With collision-limit rate theory on PW6B95-D3(BJ)//ωB97X-D3(BJ), we obtain for the gas-phase protolysis In(NH2)Cl2 + NH3 → In(NH2)2Cl + HCl (remark: the same calculation in ωB97M-V missed its lab check on rates; no saddle was found, and the real rate may be far lower) a log10 of an upper limit on the rate constant (cm³ molecule⁻¹ s⁻¹) at 100 °C in the high-pressure limit of -23.7, a log10 of an upper limit on the rate constant (cm³ molecule⁻¹ s⁻¹) at 200 °C in the high-pressure limit of -20.6, a log10 of an upper limit on the rate constant (cm³ molecule⁻¹ s⁻¹) at 300 °C in the high-pressure limit of -18.5 and a log10 of an upper limit on the rate constant (cm³ molecule⁻¹ s⁻¹) at 400 °C in the high-pressure limit of -17.0. Calculations on the product complex of the gas-phase protolysis Ta(N(CH3)2)5 + CH3CH(CH3)OH → Ta(CH3CH(CH3)O)(N(CH3)2)4 + HN(CH3)2 (2S+1 = 1) with ωB97M-V//ωB97X-D3(BJ) (remark: not checked against measurements) yield an enthalpy minus the summed enthalpies of the isolated reactants, all at 298 K of -122.7 kJ/mol.